Calculated properties

Compound, Symmetry, Theory, Remark, Direction-averaged hole mass mh (harmonic mean) [m₀]
AgCuAl2O4, "P-6m2, #187", r2SCAN+rVV10, doubtful, 6.452